IrCoAl2 (No. 225) by GGA-PBEsol => λ 0.121, 300 K electron mean free path 61.81 nm
ordered NbW0.5Mo0.5 (No. 12) by r²SCAN => λ 0.318, 300 K electron mean free path 13.85 nm